Simulation summary

Calculations on the (101) surface of SnAg2BaS4 [I222] with r²SCAN+rVV10 yield a surface energy of 0.56 J/m².
With r²SCAN, we obtain for the (110) surface of Rh4Mg8Ca3 [Fm-3m] a surface energy of 1.01 J/m².
Calculations on Mo3AgO10 [P-4m2] with r²SCAN+U yield a density of 3.39 g/cm³ and an energy above competing phases of 133 meV/atom.
With the study of doping limits (r²SCAN+rVV10, against HSE06's band edges), we obtain for ZrGa2Se4 [P63/mmc] a n-type doping limit below the conduction-band bottom of -1.48 eV and a p-type doping limit above the valence-band top of -0.58 eV.
Calculations on the (0001) surface of Ta2Te3 [R-3m] with r²SCAN yield a surface energy of 0.03 J/m².
Calculations on Si6P2S9 [C2] with HSE06 yield a computed band gap of 3.15 eV.
Calculations on Cr8GaTe16 [P-3m1] with r²SCAN+rVV10 yield a density of 6.44 g/cm³, an energy above competing phases of 37 meV/atom, a cohesive energy of 3.29 eV/atom and a states at Fermi level of 0.33 per eV per atom.
Calculations on BeIrTi2 [Fm-3m] with r²SCAN yield a largest atomic moment of 0.12 μB, a magnetisation of 0.06 T and a size of the spin polarisation at Fermi level of 28 %.
With HSE06, we obtain for Cd3Ag2Br8 [R-3m] a computed least direct gap of 3.06 eV and a computed band gap with spin-orbit coupling of 2.97 eV.
With r²SCAN+U ΔSCF, scaled to measurement, we obtain for Rb5Gd2Sc3O10 [Cmcm] an estimated energy of Ce³⁺'s lowest 4f-5d absorption of 1.97 eV.
With r²SCAN+U, we obtain for HgMnAs4O12 [P-31m] a formation energy of -1.44 eV per atom.
Calculations on SbAsTe3 [C2/m] with HSE06+D3 yield a computed least direct gap of 0.55 eV, a density of 6.71 g/cm³ and an energy above competing phases of 22 meV/atom.